Simulation summary

Crystal & Symmetry & System & Functional & Result \\
\hline
Rh7Pt5 & C2/m & (100) surface & r2SCAN & E$_{surf}$ 2.05 J/m^2 \\
Na6Fe(SO4)4 & P21/c & - & HSE06 & calculated band gap 4.23 eV \\